Formula & Space group & System & Theory & Remark & Maximum zone-center phonon frequency (no LO-TO splitting) [cm^-1] \\
\hline
Al5NiPdSr & Imm2, No. 44 & - & HSE06 & without LO-TO splitting & 427 \\
In3KP2Te2 & P-4m2, No. 115 & - & PBEsol & without LO-TO splitting & 305 \\
B5P2AsSb2 & Imm2, No. 44 & - & PET-OMAD-S (machine-learned potential) & without LO-TO splitting & 712 \\
SrGeF & R-3m & - & LDA & without LO-TO splitting & 297 \\
Y3SbO6 & R-3, No. 148 & - & MACE-MPA-0 (machine-learned potential) & without LO-TO splitting & 504 \\
Sc4Ni3In & R-3m & - & PBEsol & without LO-TO splitting & 254 \\
silver tetrathiophosphate & P-43m, No. 215 & - & PBEsol & without LO-TO splitting & 466 \\
GaTlSeTe & R3m, No. 160 & - & PET-OMAD-S+D3(BJ) (machine-learned potential) & without LO-TO splitting & 241 \\
weberite-type NbLa3O7 & Pnma, No. 62 & - & PBEsol & without LO-TO splitting & 815 \\
arsenous chloride & R-3, No. 148 & at 6 GPa & vdW-DF & without LO-TO splitting & 333 \\
Ru2Ta3 & R-3m, No. 166 & - & MACE-MPA-0 (machine-learned potential) & without LO-TO splitting & 140 \\
GaY2N3 & Amm2 & - & PET-MAD-S 1.6 (machine-learned potential) & without LO-TO splitting & 704 \\
SrBaZrVO6 & F-43m & - & PET-OMat-S (machine-learned potential) & without LO-TO splitting & 774 \\
neptunium phosphide & Pm-3m, No. 221 & - & HSE06 & doubtful; without LO-TO splitting & 150 \\
ZnNi2Co & P4/mmm, No. 123 & - & PBEsol & without LO-TO splitting & 280 \\
Pb5Ge3O8 & Cm, No. 8 & - & MACE-MPA-0 (machine-learned potential) & without LO-TO splitting & 518 \\
InCoFeHf & F-43m, No. 216 & same cell size and shape as TiFeCoIn & PBEsol & without LO-TO splitting & 268 \\
InAgOS & P21/c, No. 14 & - & MACE-MPA-0 (machine-learned potential) & doubtful; without LO-TO splitting & 485 \\
CuCsSe & Cmcm, No. 63 & - & PBEsol & without LO-TO splitting & 339 \\
RuV7 & I4/mmm, No. 139 & - & MACE-MPA-0 (machine-learned potential) & without LO-TO splitting & 279 \\
BiHg2SbO6 & R-3, No. 148 & - & PET-OMat-S (machine-learned potential) & without LO-TO splitting & 616 \\
C2N4O4S3 & C2/c & - & r²SCAN+D3(BJ) & without LO-TO splitting & 1564 \\
AlGa2In4P7 & R3m, No. 160 & - & PET-MAD-S 1.6 (machine-learned potential) & without LO-TO splitting & 443 \\
Al2MoC2 & P-6m2 & - & PET-OMAD-S (machine-learned potential) & without LO-TO splitting & 660 \\